First-principles data

Calculations on AgPbI₃ (Cmcm, no. 63) with r²SCAN yield an average volume per atom of 36.9 A^3/atom. With r²SCAN, we obtain for LaSiBi2 (P4/mmm) a G_VRH of 20.89 GPa, an aggregate Young's modulus Y (VRH) of 56.10 GPa, an elastic stiffness constant C11 of 85.73 GPa, an elastic stiffness constant C12 of 52.36 GPa, an elastic stiffness constant C13 of 50.52 GPa and an elastic stiffness constant C33 of 64.83 GPa. Calculations on C₂₃H₂₅NO₄ (P1̄, no. 2) with DFT-LDA yield a theoretical band gap E_g of 1.86 eV. Calculations on ordered Sn₀.₃Si₀.₇ (Cm, no. 8) with PET-OMat-S (machine-learned potential) yield a bulk modulus of 66 GPa. With HSE, we obtain for Y6WO12 (R-3) (at 8 GPa) an energy at which optical absorption first reaches 10 per micrometre of 5.066 eV, a reflectivity at 589 nm of 11.88 %, a refractive index at 589 nm of 2.052, an extinction coefficient at 589 nm of 0.000, a refractive index at 193 nm of 2.069 and an extinction coefficient at 193 nm of 0.500. Calculations on Zn2MoO4 (C2/c) (+2.4% uniaxial strain along [010]) with r²SCAN (remark: doubtful) yield an effective mass of electrons of 0.58 m_e. Calculations on In₅GaP₄Sb₂ (Cm, no. 8) (+0.8% biaxial strain parallel to (001)) with r²SCAN yield an average volume per atom of 27.9 A^3/atom. With SevenNet-0 (machine-learned potential), we obtain for YZnAl (P6₃/mmc, no. 194) (under biaxial strain of -3.6% in the (0001) plane, other dimensions fixed) a strain energy per atom of 33.17 meV atom⁻¹ and an average in-plane stress (tensile positive) of -7.739 GPa.